DFT results

According to r²SCAN, Eu2SeF2 [P-3m1] (remark: the magnetic order is undecided) has a largest atomic moment of 6.72 μB, a magnetisation of 1.54 T and a lead of parallel spins over the best other order of 1 meV per magnetic atom.
According to r²SCAN, europous carbonate (EuCO3) [R-3c] has a largest atomic moment of 6.76 μB, a magnetisation of 1.14 T and a lead of parallel spins over the best other order of 2 meV per magnetic atom.
According to r²SCAN, ScUO4 [P2/c] has a largest atomic moment of 0.89 μB, a magnetisation of 0.00 T and a lead of parallel spins over the best other order of -1 meV per magnetic atom.
At the GGA-PBE level, KCr2Te2 [I4/mmm] shows a largest atomic moment of 3.28 μB, a magnetisation of 0.00 T, a size of the spin polarisation at Fermi level of 0.0 % and a lead of parallel spins over the best other order of -436.4 meV per magnetic atom.